Simulation summary

When the reaction O(surface) + 2 HF(g) → 2 F(surface) + H2O(g) on TiO2 (anatase) (001) surface, clean before treatment, with O loss of 5.5 atoms/nm² compensated by 2 F per lost O (simulation cell with a 1.28 nm² cross-section parallel to the surface) is calculated with rev-vdW-DF2//r²SCAN+rVV10 (remark: not checked against measurements; the starting surface has a lower form), the mean reaction energy (from zero up to this coverage) is -1.79 eV and the mean reaction energy (from 3.1 per nm² up to this coverage) is -1.22 eV.
When the reaction H(surface) + HI(g) → I(surface) + H2(g) on H-passivated 4H-SiC(0001), one H per surface Si, after H→I exchange of 12.2 atoms per nm² (simulation cell with a 0.98 nm² cross-section parallel to the surface) is calculated with HSE06//r²SCAN+rVV10 (remark: r2SCAN+rVV10 missed its lab check on metals; a rebuilt layer, which a real surface needn't reach; on the hexagonally stacked one of this polytype's two terraces), the mean reaction energy (from zero up to this coverage) is 1.05 eV and the mean reaction energy (from 9.2 per nm² up to this coverage) is 2.67 eV.
When the reaction H(surface) + HCl(g) → Cl(surface) + H2(g) on Ge(100)-(2×1), with one H on each dimer atom, after replacing 3.1 H per nm² by Cl (1.28 nm² cell) is calculated with HSE06//r²SCAN+rVV10 (remark: r2SCAN+rVV10 missed its lab check on metals), the mean reaction energy (from zero up to this coverage) is -0.49 eV and the mean reaction energy (from 1.6 per nm² up to this coverage) is -0.46 eV.
We ran rev-vdW-DF2//r²SCAN+rVV10 on the reaction N(surface) + O2(g) → 2 O(surface) + 1/2 N2(g) on initially bare ZrN(100) after substitution of 4.8 N per nm², each by 2 O (simulation cell with a 0.84 nm² cross-section parallel to the surface) (remark: not checked against measurements; a rebuilt layer, which a real surface needn't reach) and found that its mean reaction energy (from zero up to this coverage) is -6.22 eV.